Calculated properties

transition-state theory on r2SCAN+rVV10 predicts that the reaction O-H* + MoOF4 → O-MoF4(OH)* on methylated a-SiO2 (SiOCH model) with 2.8 Si-CH3 and 1.4 OH per nm² (1.45 nm² periodic slab, gas held at 10 Pa) (remark: this method missed its lab check on sticking probabilities; a higher saddle may lie on the way; an unconfirmed saddle; one patch of a glass that a learned potential made; the slab may have a lower form; with estimated vibrations) has a log10 of the prefactor of the reaction from the adsorbed state in s⁻¹ at 250 °C of 12.4 and a log10(k/s⁻¹) from the adsorbed state at 250 °C of -0.8.